Calculated properties

| crystal | space group | case | method | remark | Hirshfeld-projected atomic moment of carbon at the dislocation core [Bohr magnetons] |
|---|---|---|---|---|---|
| Fe | Im-3m | C interstitial at the 1/2⟨111⟩ screw dislocation, b = 1/2⟨111⟩, ξ ∥ ⟨111⟩, defect repeated periodically every 7.4 Å along the line | RPBE | functionals differ widely in iron | 0.12 |